Simulation summary

VPt3 on AlN(0001) was studied in r²SCAN with HSE06 band edges (remark: this method failed its lab check), where its electron barrier equals 3.57 eV and its hole barrier equals 2.04 eV. Within r²SCAN with HSE06 band edges, the Pd/Ge(111) metal-semiconductor junction is found to have an electron barrier of 0.60 eV and a hole barrier of 0.06 eV. In experiments on Pd on Ge, the Schottky barrier for electrons is 0.529 eV (single crystal, (111) face, 2.5e+15 carriers per cm³, 298 K, Sb-doped n-type, mean of Gaussian distribution over contacts, effective barrier from non-ideal diodes, I-V).